* RuSi in Pm-3m, In diffusion via vacancies, substitutional on the Ru site, paired with a Ru vacancy, chemical potentials limited by the elemental phases or spontaneous vacancy formation, competing compounds neglected: r2SCAN meta-GGA (remark: this method missed its lab check; may not be converged with the cell's size; diffusion in real samples may be far faster) E_a for diffusion, equilibrium c_v, Ru-rich 3.92 eV, E_a for diffusion, equilibrium c_v, Si-rich 3.65 eV
* HfB2 in P6/mmm, Pt migration by the vacancy mechanism, on Hf's site, paired with a vacancy of Hf, rich limits set by the pure elements or spontaneous vacancies, ignoring other compounds: PBEsol on r2SCAN geometries (remark: the same calculation in r2SCAN missed its lab check; may not be converged with the cell's size; an upper bound; diffusion in real samples may be far faster) E_a for diffusion, equilibrium c_v, Hf-rich 9.64 eV, E_a for diffusion, equilibrium c_v, B-rich 6.41 eV
* WSi2 in I4/mmm, Rh migration by the vacancy mechanism, on W's site, paired with a vacancy of W, rich limits set by the pure elements or spontaneous vacancies, ignoring other compounds: RPBE on r2SCAN geometries (remark: the same calculation in r2SCAN missed its lab check; may not be converged with the cell's size; an upper bound; diffusion in real samples may be far faster) E_a for diffusion, equilibrium c_v, W-rich 8.91 eV, E_a for diffusion, equilibrium c_v, Si-rich 8.00 eV
* NiSi2 in Fm-3m, Fe migration by the vacancy mechanism, on Ni's site, paired with a vacancy of Ni, rich limits set by the pure elements or spontaneous vacancies, ignoring other compounds: r2SCAN meta-GGA (remark: this method missed its lab check; diffusion in real samples may be far faster) E_a for diffusion, equilibrium c_v, Ni-rich 6.24 eV, E_a for diffusion, equilibrium c_v, Si-rich 5.90 eV
* TiSi in Pnma, Au migration by the vacancy mechanism, on Si's site, paired with a vacancy of Si, axes b < c < a, rich limits set by the pure elements or spontaneous vacancies, ignoring other compounds: r2SCAN meta-GGA (remark: this method missed its lab check; diffusion in real samples may be far faster) E_a for diffusion, equilibrium c_v, Ti-rich 4.24 eV, E_a for diffusion, equilibrium c_v, Si-rich 5.85 eV
* TaN in P-62m, Y diffusion via vacancies, substitutional on the Ta site, paired with a Ta vacancy, chemical potentials limited by the elemental phases or spontaneous vacancy formation, competing compounds neglected: optB86b-vdW on r2SCAN geometries (remark: the same calculation in r2SCAN missed its lab check; may not be converged with the cell's size; diffusion in real samples may be far faster) E_a for diffusion, equilibrium c_v, Ta-rich 6.68 eV, E_a for diffusion, equilibrium c_v, N-rich 3.99 eV
* AlOs in Pm-3m, W diffusion via vacancies, solute W substituted for Os plus an Os vacancy as the starting pair, whose minimum-energy configuration has W on the Al site, rich conditions bounded by the pure elements or by vacancies forming spontaneously, ignoring competing phases: optB86b-vdW on r2SCAN geometries (remark: the same calculation in r2SCAN missed its lab check; may not be converged with the cell's size; an upper bound; diffusion in real samples may be far faster) E_a for diffusion, equilibrium c_v, Os-rich 3.92 eV, E_a for diffusion, equilibrium c_v, Al-rich 3.18 eV
* NbC in Fm-3m, In diffusion via vacancies, substitutional on the Nb site, paired with a Nb vacancy, chemical potentials limited by the elemental phases or spontaneous vacancy formation, competing compounds neglected: r2SCAN meta-GGA (remark: this method missed its lab check; an upper bound; diffusion in real samples may be far faster) E_a for diffusion, equilibrium c_v, Nb-rich 7.16 eV, E_a for diffusion, equilibrium c_v, C-rich 7.10 eV